DFT results

Formula, Space group, System, Theory, Surface energy per unit area [J/m^2]
caesium metaborate (CsBO2), R-3c, (01-12) surface, r2SCAN+rVV10, 0.3